Calculated properties

At the r2SCAN-D4//ωB97X-D3(BJ) level, the gas-phase dissociative ionization e⁻ + ZnMe(dmae) → ZnMe⁺ + dmae + 2 e⁻ (dmae: 2-dimethylaminoethoxo) (remark: not checked against measurements) shows a 0 K thermochemical threshold energy of 11.29 eV.
According to PBE0-D3(BJ)//ωB97X-D3(BJ), the gas-phase ion-pair formation e⁻ + SiI(OMe) → SiI⁺ + OCH3⁻ + e⁻ (remark: not checked against measurements) has a 0 K thermochemical threshold energy of 10.38 eV.
At the B2GP-PLYP-D3(BJ)//ωB97X-D3(BJ) level, the dissociation of an isolated MnI(CO)4 molecule into Mn(CO)4 and I⁻ upon capture of a free electron (remark: not checked against measurements; a ground state's spin is unsure; spin-contaminated) shows a 0 K thermochemical threshold energy of 0.11 eV.
At the PBE0-D3(BJ)//ωB97X-D3(BJ) level, the gas-phase dissociative electron attachment e⁻ + iPr-amd → CH3CNCH(CH3)2⁻ + NiPr (parent molecule: the neutral radical of the N,N'-diisopropylacetamidinato ligand) (remark: not checked against measurements) shows a 0 K thermochemical threshold energy of 2.96 eV.
According to ωB97M-V//ωB97X-D3(BJ), the dissociation of an isolated TaClBr3 molecule into TaClBr2 and Br⁻ upon capture of a free electron (remark: not checked against measurements; a ground state's spin is unsure) has a 0 K thermochemical threshold energy of 0.47 eV.
At the r2SCAN-D4//ωB97X-D3(BJ) level, the gas-phase dissociative ionization e⁻ + SeCl(NMe2) → Se(NMe2) + Cl⁺ + 2 e⁻ (remark: not checked against measurements) shows a 0 K thermochemical threshold energy of 15.60 eV.
At the PBE0-D3(BJ)//ωB97X-D3(BJ) level, dissociative ionization of gaseous C2F5COF into CF3CF2CO + F⁺ + 2 e⁻ by electron impact (parent molecule: pentafluoropropionyl fluoride) shows a 0 K thermochemical threshold energy of 22.42 eV.
At the ωB97M-V//ωB97X-D3(BJ) level, the dissociation of an isolated SeO2Cl2 molecule into SeO2Cl and Cl⁻ upon capture of a free electron (remark: not checked against measurements) shows a 0 K thermochemical threshold energy of -1.59 eV.
At the B2GP-PLYP-D3(BJ)//ωB97X-D3(BJ) level, the gas-phase dissociative ionization e⁻ + HfCp2H → HfCpH⁺ + Cp + 2 e⁻ (remark: not checked against measurements) shows a 0 K thermochemical threshold energy of 11.22 eV.
At the r2SCAN-D4//ωB97X-D3(BJ) level, dissociative ionization of gaseous SiCl2 into SiCl + Cl⁺ + 2 e⁻ by electron impact (remark: not checked against measurements) shows a 0 K thermochemical threshold energy of 17.46 eV.
According to PBE0-D3(BJ)//ωB97X-D3(BJ), the gas-phase dissociative electron attachment e⁻ + AlMe2(OMe) → AlMe(OMe)⁻ + CH3 (remark: not checked against measurements) has a 0 K thermochemical threshold energy of 2.37 eV.
According to PBE0-D3(BJ)//ωB97X-D3(BJ), Mn(CO)2⁻ formation from gaseous Mn(CO)3 by electron-induced dipolar dissociation with loss of CO⁺ (remark: not checked against measurements; a ground state's spin is unsure) has a 0 K thermochemical threshold energy of 14.22 eV.
At the B2GP-PLYP-D3(BJ)//ωB97X-D3(BJ) level, the gas-phase dissociative electron attachment e⁻ + AlH(NEt2) → AlH⁻ + NEt2 (remark: not checked against measurements) shows a 0 K thermochemical threshold energy of 2.38 eV.
At the B2GP-PLYP-D3(BJ)//ωB97X-D3(BJ) level, the gas-phase dissociative electron attachment e⁻ + CoCp(CO) → CoCp⁻ + CO (remark: not checked against measurements; a structure keeps a stray imaginary mode) shows a 0 K thermochemical threshold energy of 1.31 eV.
According to PBE0-D3(BJ)//ωB97X-D3(BJ), dissociative ionization of gaseous P(O)H into PH + O⁺ + 2 e⁻ by electron impact (remark: not checked against measurements) has a 0 K thermochemical threshold energy of 19.40 eV.
At the CCSD(T)//ωB97X-D3(BJ) level, the gas-phase dissociative ionization e⁻ + AlH3(NHMe2) → AlH3 + HNMe2⁺ + 2 e⁻ (remark: not checked against measurements) shows a 0 K thermochemical threshold energy of 9.68 eV.
According to CCSD(T)//ωB97X-D3(BJ), the electron-impact fragmentation of RuO2I2 gas into the anion RuO2I⁻ and the atomic cation I⁺ (remark: not checked against measurements; some of this molecule's thresholds have a large triples correction; includes a large, rough spin-orbit shift) has a 0 K thermochemical threshold energy of 8.42 eV.
According to ωB97M-V//ωB97X-D3(BJ), the gas-phase dissociative ionization e⁻ + ZrEtCl2 → ZrCl2⁺ + C2H5 + 2 e⁻ (remark: not checked against measurements) has a 0 K thermochemical threshold energy of 10.20 eV.
At the r2SCAN-D4//ωB97X-D3(BJ) level, the gas-phase dissociative ionization e⁻ + BHI → BI + H⁺ + 2 e⁻ (remark: not checked against measurements) shows a 0 K thermochemical threshold energy of 16.79 eV.
According to r2SCAN-D4//ωB97X-D3(BJ), the gas-phase dissociative ionization e⁻ + AlCl2(AsH3) → AlCl2 + AsH3⁺ + 2 e⁻ (remark: not checked against measurements) has a 0 K thermochemical threshold energy of 10.16 eV.
According to CCSD(T)//ωB97X-D3(BJ), the dissociation of an isolated SnH3I molecule into SnH2I and H⁻ upon capture of a free electron (remark: not checked against measurements) has a 0 K thermochemical threshold energy of 2.38 eV.
At the PBE0-D3(BJ)//ωB97X-D3(BJ) level, the gas-phase ion-pair dissociation e⁻ + HfO2 → HfO⁺ + O⁻ + e⁻ (remark: not checked against measurements) shows a 0 K thermochemical threshold energy of 11.81 eV.
According to ωB97M-V//ωB97X-D3(BJ), the gas-phase ion-pair formation e⁻ + Ni(MeCp) → Ni⁺ + MeCp⁻ + e⁻ (remark: not checked against measurements; unsure, as CCSD(T) disagrees) has a 0 K thermochemical threshold energy of 8.69 eV.
At the r2SCAN-D4//ωB97X-D3(BJ) level, the gas-phase dissociative electron attachment e⁻ + AlMe(SMe) → AlMe + SMe⁻ (remark: not checked against measurements) shows a 0 K thermochemical threshold energy of 0.87 eV.